DFT results

r²SCAN+rVV10//rev-vdW-DF2 run on scission of a ring bond in cyclo[CCCH2CH2CCCHCH]*, yielding CCH2CH2CCCHCHC*, on Ru(0001) (remark: not checked against measurements) finished: reaction energy relative to isolated adsorbed species, without coadsorbate interactions = -0.95 eV
r²SCAN+rVV10//rev-vdW-DF2 run on reaction Mo(CH2CHCH2)Cp(CO)2* → Mo(cyclo[CCHCHCHCH])(CH2CHCH2)(CO)2* + H* on Mo(110) (remark: this method puts whole depositions too far uphill) finished: reaction energy relative to isolated adsorbed species, without coadsorbate interactions = -0.73 eV